{"compound": "monoclinic Ru2Rh6Pt", "space_group": "No. 12", "method": "DFT (r2SCAN)", "interband contribution to ε_2 at 3 eV": 17, "interband contribution to ε_2 at 5 eV": 3.9}
{"compound": "tetragonal Pd5CuAu4", "space_group": "No. 123", "method": "DFT (r2SCAN)", "interband contribution to ε_2 at 3 eV": 11, "interband contribution to ε_2 at 5 eV": 5.1}
{"compound": "orthorhombic Mg2CuN", "space_group": "No. 63", "method": "DFT (r2SCAN)", "interband contribution to ε_2 at 3 eV": 7.5, "interband contribution to ε_2 at 5 eV": 3.9}
{"compound": "tetragonal LiAg5Cl8", "space_group": "No. 82", "method": "DFT (r2SCAN)", "interband contribution to ε_2 at 0.5 eV": 7.9, "interband contribution to ε_2 at 0.75 eV": 5.5, "interband contribution to ε_2 at 1 eV": 4.2, "interband contribution to ε_2 at 1.25 eV": 2.4, "interband contribution to ε_2 at 1.5 eV": 1.6, "interband contribution to ε_2 at 2 eV": 1.0}